{"formula": "Ag2GaBSe4", "sg": "I-4", "xc": "GW (G0W0@r2SCAN)", "calculated electronic band gap [eV]": 2.1}
{"formula": "Sc7IrCl12", "sg": "R-3", "xc": "r2SCAN+rVV10", "calculated electronic band gap [eV]": 0.0}
{"formula": "FeSbSe", "sg": "P21/c, no. 14", "xc": "r2SCAN", "calculated electronic band gap [eV]": 0.7}
{"formula": "ordered LiSn0.5Ge0.5S2", "sg": "C2, no. 5", "xc": "G0W0 with spin-orbit coupling", "calculated electronic band gap [eV]": 2.9}